## CuAu-I ordered InGaAs2 (P-4m2), +3% uniaxial strain along [110]
PBE+D3(BJ) results
remark: without LO-TO splitting
highest Γ-point phonon frequency: 240 1/cm

## NaBiNH (R3m)
rev-vdW-DF2 results
hole effective mass (harmonic mean over directions): 0.518 m_e

## Li2PbMgP2O8 (P-3), -0.8% uniaxial strain along [11-20]
PBE results
remark: doubtful
electron effective mass: 0.73 m_e

## NiAs-type MoN (P6_3/mmc), under uniaxial strain of +0.75% in the [0001] direction
PBEsol results
lattice constant a: 2.821 Å
c-axis length: 5.683 Å
mass per unit volume: 9.327 g/cm3
mean NN distance: 2.161 Å
shortest N–neighbor distance in the first coordination shell: 2.161 Å
d_max from N to its first coordination shell: 2.161 Å
experiment: unstrained MoN (hexagonal): density 9.2 g/cm³ (298 K)